First-principles data

HSE06 on r2SCAN geometries run on a-InGaZnO4 (cooling rate 270 K/ps), Ga atom (bonded to 4 O; to 5 O without the defect; 2.32 Å from the defect) at an O vacancy (charge +2; the missing O was bonded to 3 In and 1 Ga; nearest metals In at 2.2 Å, In at 2.3 Å, Ga at 2.3 Å, In at 2.7 Å and In at 3.4 Å) (remark: such values missed their lab check; a learned potential made the glass; the structure isn't a minimum in HSE06) finished: quadrupole interaction constant C_Q of the ⁷¹Ga nucleus = 24.2 MHz